{"compound": "amorphous In-Ga-Zn-O (In:Ga:Zn = 1:1:4)", "system": "O atom (bonded to 1 In and 3 Zn; 3.71 Å from the defect) at interstitial H (charge +1; as a hydroxyl; nearest metals Zn at 2.3 Å, Zn at 2.5 Å, Zn at 2.5 Å, In at 2.6 Å and Ga at 2.7 Å)", "method": "LAK on r2SCAN geometries", "remark": "such values missed their lab check; a learned potential made the glass", "quadrupole coupling C_Q of ¹⁷O [MHz]": 3.04}
{"compound": "amorphous SiO2 with 4.1 OH per 100 Å² of surface", "system": "reaction O-[C3H9Si]* + Mo(NtBu)2(NMe2)2 → O-Mo(NtBu)2(NMe2)* + [C3H9Si]NMe2 (Mo(NtBu)2(NMe2)2 = bis(tert-butylimido)bis(dimethylamido)molybdenum) at a full inhibitor layer of (dimethylamino)trimethylsilane (bound by SiMe3(NMe2) + H* → SiC3H9* + C2H7N; 2.8 per nm²), less one molecule per cell,, supercell area 1.45 nm², p_gas = 10 Pa", "method": "transition-state theory on ωB97M-V//r2SCAN+rVV10", "remark": "not checked against measurements; an unconfirmed saddle; one patch of a glass that a learned potential made; the slab has a lower form; with estimated vibrations", "log10 of the rate constant of the reaction from the adsorbed state in s⁻¹ (250 °C)": -8.7}
{"compound": "amorphous In-Ga-Zn oxide (In:Ga:Zn = 2:1:3)", "system": "O atom (bonded to 1 In, 1 Ga and 2 Zn at 1.86 to 2.24 Å), defect-free, quenched sample 2", "method": "HSE06 on r2SCAN geometries", "remark": "such values missed their lab check; a learned potential made the glass", "quadrupole coupling C_Q of ¹⁷O [MHz]": -2.55}
{"compound": "gaseous Rh(EtCp)(chd)", "system": "10 Pa in 100 Pa of N2, chd: 1,3-cyclohexadiene", "method": "unimolecular rate theory on r2SCAN-D4//PBE0-D3(BJ)", "remark": "the same calculation in ωB97M-V missed its lab check on main-group rates; faster routes may be missing; the fastest channel needs a change of spin, so may be far slower", "log10 of an upper bound on the total one-step unimolecular decomposition rate in s⁻¹ (100 °C)": -27.9, "log10 of an upper bound on the total one-step unimolecular decomposition rate in s⁻¹ (200 °C)": -17.5, "log10 of an upper bound on the total one-step unimolecular decomposition rate in s⁻¹ (300 °C)": -10.7, "log10 of an upper bound on the total one-step unimolecular decomposition rate in s⁻¹ (400 °C)": -6.0, "temperature at which an upper bound on the total one-step unimolecular decomposition rate reaches 0.01 s⁻¹ [°C]": 515}
{"compound": "gas-phase dissociation ReMe4⁺ → ReMe3 + CH3⁺", "method": "ωB97M-V//ωB97X-D3(BJ)", "remark": "not checked against measurements", "dissociation energy at 0 K [eV]": 6.23}
{"compound": "the reaction MoO(NH)Cl2* → MoO(NH)Cl* + Cl* on Mo/N-terminated β-Mo2N(001)", "method": "rev-vdW-DF2", "remark": "this method missed its lab check; the program warned about an electronic state", "activation barrier from the adsorbed reactant [eV]": 0.36}
{"compound": "surface reaction CH3CHCHC_ads → CH2CHCHC_ads + H_ads on single-crystal Ir(111)", "method": "optB88-vdW//rev-vdW-DF2", "remark": "the same calculation in rev-vdW-DF2 missed its lab check", "activation barrier from the adsorbed reactant [eV]": 0.77}
{"compound": "[Ce(H2O)9]⁴⁺ in aqueous solution", "system": "tricapped trigonal prismatic, singlet", "method": "B3LYP-D4/C-PCM with 12 explicit outer waters", "mean bond length from Ce to water [Å]": 2.449, "mean number of hydrogen bonds donated to the outer waters": 18, "mean number of hydrogen bonds accepted from the outer waters": 1}
{"compound": "non-crystalline InGaZnO4", "system": "In atom (with a share of the trapped electrons; neighbours O at 2.07, 2.19, 2.37, 2.37 and 2.46 Å; nearest metal Zn at 2.71 Å; 2.0 Å from the defect) at an O vacancy (charge 0; the missing O was bonded to 1 In and 3 Zn; nearest metals Zn at 1.7 Å, Zn at 1.9 Å, In at 2.0 Å, Zn at 2.5 Å and Ga at 3.5 Å)", "method": "r2SCAN", "remark": "not checked against measurements; a learned potential made the glass; it may ionize in a larger cell; with the core hole its sign may differ", "initial-state In 1s binding-energy shift (relative to its element's mean in the defect-free film) [eV]": -0.05, "initial-state In 1s binding-energy shift (relative to the same atom without the defect) [eV]": 0.46}
{"compound": "perovskite-phase BaSnO3", "system": "(001) film at +1% biaxial strain, space group Fmmm, pseudocubic axes a ≤ b", "method": "LDA", "remark": "not checked against measurements; its symmetry isn't settled", "lattice constant a [Å]": 4.126, "lattice constant b [Å]": 4.126, "lattice constant c [Å]": 4.058, "volume per formula unit [Å³]": 69.09, "mean bond angle at the anions that join octahedra [degrees]": 175.2}
{"compound": "clean Ru(0001) surface", "system": "butyl(dimethylamino)dimethylsilane adsorbed, lateral cell area: 1.01 nm²", "method": "r2SCAN+rVV10", "remark": "crowded by its periodic images", "shortest distance from the molecule's N to the surface's Ru [Å]": 2.33, "elongation of the molecule's most stretched Si-N bond on adsorption [%]": 5, "net Bader charge of the adsorbed molecule [e]": -0.02}
{"compound": "FeSi-type ruthenium monosilicide", "space_group": "P213", "system": "H at an interstitial site, under the most favourable growth conditions for the dopant, Δμ_H = -0.71 eV relative to the elemental phase", "method": "r2SCAN with HSE06 band edges + a hydrogenic model with r2SCAN's band mass", "remark": "an unsure finite-size correction; not checked against measurements", "formation energy with Fermi level at valence band top (charge 0) [eV]": 1.81}
{"compound": "SiH2Br2 adsorbed on hydroxylated α-Al2O3(0001), with 15.3 bridging OH per nm²", "system": "coverage 0.73 per nm², intact", "method": "r2SCAN+rVV10", "shortest bond from adsorbate Si to surface O [Å]": 1.75, "shortest hydrogen bond (O-H···Br, from the surface's H to the acceptor) [Å]": 2.31, "largest change in Br-Si bond length on adsorption [Å]": 0.276, "largest change in Si-H bond length on adsorption [Å]": -0.005}
{"compound": "clean NiAl(110)", "system": "C atom (bonded to O and Co; one of 2 alike) of intact adsorbed Co(CO)3(NO), adsorption density 1.08 nm⁻²", "method": "r2SCAN+rVV10", "bond length C-O [Å]": 1.14, "bond length C-Co [Å]": 1.76, "height above the adsorbate-free surface's top heavy atom [Å]": 3.5}
{"compound": "CH3C(O)CHC(CH2)O(ads) on (Co,Si)-terminated CoSi(100) (Si precoverage = 15.4 atoms/nm²)", "system": "simulation cell of 1.17 nm² in the surface plane", "method": "rev-vdW-DF2", "remark": "the surface itself rearranges; an adsorbed state may be short-lived", "shortest bond from adsorbate C to surface Si [Å]": 1.93, "shortest bond from adsorbate O to surface Si [Å]": 1.70, "longest C-C bond length within the adsorbate [Å]": 1.52, "longest C-O bond length within the adsorbate [Å]": 1.42}
{"compound": "amorphous SiCN:H dielectric whose H atomic fraction is 21% (represented by Si46N32C26H28)", "system": "reaction Si-C + NH3 → Si-NH2 + H-C of one molecule with one Si-C bond, once the molecule has reacted with one 1.88 Å bond taken as typical, where the attacked silicon was bonded to 2 N and 2 C and the departing carbon to 1 H and 3 Si, making angles of 109°, 114° and 116° with the bond", "method": "r2SCAN+rVV10", "remark": "the glass is a bond-switching model", "Bader charge of the attacked Si [e]": 3.02, "Bader charge of the leaving C [e]": -1.41, "Bader charge of the molecule's N [e]": -1.60, "Bader charge of the transferred H [e]": 0.03}
{"compound": "single N-for-O substitution in an amorphous oxide with cation composition In:Ga:Zn = 1:3:2", "system": "oxygen position formerly bound to one gallium (1.87 Å) and two indium atoms (2.07, 2.07 Å)", "method": "r2SCAN", "remark": "a learned potential made the glass; not checked against measurements, and a related check on crystals missed; a single hole may be bound too weakly; one site in one model", "transition level below conduction band (0/-1) [eV]": 0.40, "transition level above valence band (0/-1) [eV]": 1.24}
{"compound": "reaction Mo(Cp)* → Mo(cyclo[CCHCHCHCH])* + H* on Si-terminated tetragonal MoSi2(112)", "method": "RPBE//rev-vdW-DF2", "activation barrier from the adsorbed reactant [eV]": 2.22}
{"compound": "clean W(110) surface", "system": "full inhibitor layer of hexamethyldisilazane (bound by SiMe3(NHSiMe3) → Si2C6H18N* + ½ H2), inhibitor coverage 2.0 nm⁻² (molecules), 1.48 nm² cell", "method": "rev-vdW-DF2//r2SCAN+rVV10", "remark": "r2SCAN+rVV10 missed its lab check on layers' densities and losses; a molecule has in effect broken; other bonds change too", "reaction energy of putting back the most weakly held molecule [eV]": -1.04}
{"compound": "H atom transfer from adsorbed NH2 to the Al-terminated Al3Ta(110) surface, leaving NH*", "method": "harmonic transition-state theory on rev-vdW-DF2", "remark": "this method missed its lab check on barriers", "log10 of the forward rate constant in s⁻¹ (200 °C)": -0.4, "log10 of the forward rate constant in s⁻¹ (300 °C)": 2.0, "log10 of the forward rate constant in s⁻¹ (400 °C)": 3.7, "log10 of the backward rate constant in s⁻¹ (300 °C, per site at unit coverages)": 4.0}
{"compound": "TiF2Cl⁻ formation by electron attachment to gas-phase TiF3Cl with loss of a neutral fluorine atom", "method": "B2GP-PLYP-D3(BJ)//ωB97X-D3(BJ)", "remark": "not checked against measurements; a ground state's spin is unsure", "thermochemical threshold energy at 0 K [eV]": 4.23}
{"compound": "D022 Ni3V", "system": "r2SCAN lattice parameters and atomic positions", "method": "r2SCAN", "product ρλ of resistivity and mean free path (constant mean free path, along a) [×10⁻¹⁶ Ω m²]": 12.4, "product ρλ of resistivity and mean free path (constant mean free path, along c) [×10⁻¹⁶ Ω m²]": 11.4, "product ρλ of resistivity and mean free path (constant mean free path, from the conductivity's mean over directions) [×10⁻¹⁶ Ω m²]": 12.0}
{"compound": "dissociative electron capture by PbF yielding Pb⁻ + F in the gas phase", "method": "CCSD(T)//ωB97X-D3(BJ)", "remark": "not checked against measurements", "thermochemical threshold energy at 0 K [eV]": 3.58}
{"compound": "vacuum-separated HfO2 (100) slab containing 6 cation planes and constructed from the antipolar orthorhombic structure (space group Pbca)", "system": "indexed using lattice parameters 10.0, 5.2 and 5.0 Å, applied biaxial strain of +3%, nothing adsorbed", "method": "one-shot HSE06 on r2SCAN+rVV10 orbitals and geometries", "remark": "not checked against measurements", "energy of the equally strained crystal that it was cut from relative to the bulk monoclinic (P21/c) phase without strain [meV per cation]": 138.2}